{"formula": "RuAl(110) + 8.0 S/nm² (adsorbed on the bare surface)", "case": "1.00 nm^2 surface supercell", "xc": "r²SCAN+rVV10", "remark": "r2SCAN+rVV10's magnetism here may be an artefact", "number of broken back bonds in the cell": 0.0}